Relaxed structures from a DFT study of these cases:
- cleavage on the (10-11) plane of MoSi2 (P6222); C40 structure
- the (10-11) surface of MoSi2 (P6222); C40 structure, a cut that shares one atomic plane's atoms between the two sides, with Si outermost on both sides

They can include metastable forms, forms that only their symmetry keeps from distorting, and reference structures, such as a clean host or a free molecule. Many lattices were held, and may come from another functional. Learned potentials proposed many of the starting structures, and made any amorphous part.

A slab (15 Mo and 30 Si atoms), relaxed in r2SCAN with the first 12 atoms held:
45
Lattice="4.5841 0 0 2.2921 7.6819 0 0 0 28.9" pbc="T T F"
Si 4.584 3.837 12.471
Si 3.458 1.624 13.047
Si 5.75 6.757 13.067
Si 2.292 4.544 13.643
Mo 1.146 2.314 14.19
Si 3.418 7.429 14.18
Mo 4.584 5.217 14.757
Mo 3.438 0.437 15.323
Si 3.418 3.004 15.333
Si 2.292 5.889 15.87
Si 1.166 3.676 16.446
Si 1.166 1.127 16.466
Si 1.255 2.697 6.289
Si 5.674 5.08 6.272
Si 2.256 0.31 6.847
Si 3.447 3.287 7.222
Mo 3.437 5.77 7.467
Mo 4.566 1.052 7.928
Si 5.72 6.502 8.453
Mo 5.726 3.935 8.631
Si 2.322 1.736 8.958
Si 3.479 7.21 9.601
Si 3.469 4.653 9.676
Si 4.566 2.451 10.253
Mo 3.431 0.255 10.788
Si 5.706 5.373 10.763
Mo 2.292 3.153 11.397
Si 1.123 0.94 11.912
Mo 3.433 6.067 11.931
Si 4.589 6.607 17.065
Si 3.414 1.816 17.597
Mo 3.432 4.375 17.58
Mo 2.284 7.29 18.132
Mo 1.132 2.509 18.707
Si 5.704 5.062 18.785
Si 2.276 0.312 19.287
Si 3.465 5.785 19.814
Si 3.49 3.237 19.896
Si 4.584 1.013 20.563
Mo 5.723 6.48 20.918
Si 5.727 3.932 21.13
Mo 2.261 1.705 21.499
Mo 3.468 4.657 21.978
Si 3.521 7.155 22.108
Si 4.511 2.421 22.601

A slab (15 Mo and 30 Si atoms), relaxed in r2SCAN with the first 11 atoms held:
45
Lattice="4.5841 0 0 2.2921 7.6819 0 0 0 29.5" pbc="T T F"
Si 3.458 1.624 13.047
Si 5.75 6.757 13.067
Si 2.292 4.544 13.643
Mo 1.146 2.314 14.19
Si 3.419 7.429 14.18
Mo 4.584 5.217 14.757
Mo 3.438 0.437 15.323
Si 3.418 3.004 15.333
Si 2.292 5.889 15.87
Si 1.166 3.676 16.446
Si 1.166 1.127 16.466
Si 5.735 5.753 6.365
Si 2.233 0.432 6.871
Si 3.518 3.28 7.389
Mo 3.452 5.811 7.46
Mo 4.55 1.056 7.979
Mo 5.72 3.982 8.574
Si 5.702 6.586 8.594
Si 2.291 1.774 8.975
Si 3.478 7.233 9.622
Si 3.47 4.661 9.668
Si 4.571 2.461 10.226
Mo 3.427 0.254 10.807
Si 5.71 5.343 10.767
Mo 2.294 3.157 11.376
Si 1.124 0.945 11.921
Mo 3.436 6.066 11.923
Si 4.584 3.827 12.463
Si 4.584 6.606 17.05
Si 3.416 1.806 17.592
Mo 3.436 4.366 17.59
Mo 2.293 7.276 18.137
Mo 1.134 2.497 18.706
Si 5.71 5.09 18.745
Si 2.279 0.29 19.287
Si 3.47 5.772 19.844
Si 3.477 3.199 19.89
Si 4.583 0.976 20.54
Si 5.701 3.847 20.916
Mo 5.72 6.449 20.939
Mo 2.257 1.694 21.537
Mo 3.451 4.62 22.052
Si 3.518 7.15 22.124
Si 4.523 2.317 22.645
Si 5.735 4.656 23.151
